Calculated properties

Formula	Space group	Case	Functional	Result
Mg<sub>3</sub>In<sub>5</sub>Al<sub>4</sub>C<sub>4</sub>	No. 164	wavelength: 633, thickness: 10	r2SCAN+rVV10	chroma C* 4; flat-surface solar absorptance 25 %; VLT of a 10 nm film 17 %; energy width of the hyperbolic regime 0.31 eV
AcSbTe<sub>3</sub>S	No. 129	wavelength: 850, thickness: 10	r2SCAN+rVV10	chroma C* 6; flat-surface solar absorptance 30 %; luminous transmittance in daylight (10 nm film) 60 %; energy width of the hyperbolic regime 2.80 eV; polarised reflectance contrast ΔR at 850 nm 66 points
YRu<sub>2</sub>P<sub>2</sub>	No. 139	wavelength: 633, thickness: 10	GGA-PBEsol	chroma C* 4; flat-surface solar absorptance 48 %; VLT of a 10 nm film 30 %; energy width of the hyperbolic regime 0.00 eV
Li4Zn5Si3	P-6m2	wavelength: 633, thickness: 10	GGA-PBEsol	chroma C* 7; flat-surface solar absorptance 31 %; luminous transmittance in daylight (10 nm film) 21 %; energy width of the hyperbolic regime 0.00 eV; polarised reflectance contrast ΔR at 633 nm 30 points